Simulation summary

Compound & Space group & Theory & B$_0$ [GPa] \\
\hline
BaTmFe2O5 & Pmma & r2SCAN+U & 145 \\
Hf3 Tc4 W2 Zn1 & R3m & r2SCAN & 212 \\
Fe1 Li1 O6 Si2 & I$\bar{4}$2d & r2SCAN+U & 50 \\
Ag4 Cs1 K1 Se1 Te2 & C2/m & r2SCAN+rVV10 & 28 \\
Al1 Co6 Ge1 & P4/mmm & r2SCAN & 196 \\
Ge1 Pt1 Te1 & Pca2$_1$ & r2SCAN+rVV10 & 125 \\
Ca3 Cu1 O6 Os1 & R$\bar{3}$c & r2SCAN+U & 117 \\
Hg3IrO6 & C2/c & r2SCAN & 49 \\
Cr2P & Pnma & r2SCAN & 99 \\
Au1 Cs4 In5 Rb4 Tl6 & R$\bar{3}$ & r2SCAN+rVV10 & 14 \\
Li6 Mn2 N2 O1 S1 & P$\bar{1}$ & r2SCAN & 54 \\
Pt2Rh3O7 & P3 & r2SCAN & 212 \\